Calculated properties

1. Bi4Rb2O11 (space group C2/m): r2SCAN meta-GGA calculated density 6.32 g/cm^3, E_compound − E_competing phases 56 meV atom⁻¹, E_coh per atom 3.54 eV atom⁻¹
2. Ni2NaGe2 (space group I-42m): r2SCAN meta-GGA net spin moment 0.0 μB/atom